First-principles data

1. hydroxylated α-cristobalite SiO2(101) (single silanols, 4.9 OH/nm²), band of the O-H stretch of weakly hydrogen-bonded OH bonded to Si (the higher in wavenumber of 2 such; 2 modes per cell) at the reacting site before the step O-H* + Hf(NEt2)4 → O-Hf(NEt2)3* + HNEt2, simulation cell of 1.6 nm²: rev-vdW-DF2 (remark: such values missed their lab check in r2SCAN+rVV10) mean harmonic wavenumber weighted by IR intensity 3622 1/cm